Simulation summary

| Crystal | Space group | Theory | Electric field gradient V_zz at Y [×10²¹ V/m²] | Quadrupole asymmetry parameter for yttrium | Electric field gradient V_zz at Fe [×10²¹ V/m²] | Quadrupole asymmetry parameter for iron | Electric field gradient V_zz at Co [×10²¹ V/m²] | Quadrupole asymmetry parameter for cobalt |
|---|---|---|---|---|---|---|---|---|
| orthorhombic CoFeY | Imma, orthorhombic | r²SCAN | -2.04 | 0.64 | -3.52 | 0.33 | -3.74 | 0.78 |